First-principles data

the intermediate in the aqueous cleavage of the Al-F bond of [AlF(H2O)4-F]⁺ by F⁻ (3 further explicit waters, etchant at 1 mol/L, a path on which the metal first binds the new group; at this point: with the bond whole and a new group other than water on the metal) was studied in ωB97M-V/SMD//B3LYP-D4, where its Al-F Wiberg bond order (bond to the leaving group) equals 0.48, its intrinsic atomic orbital charge on the central Al equals 1.52 e and its intrinsic atomic orbital charge on the leaving F equals -0.70 e.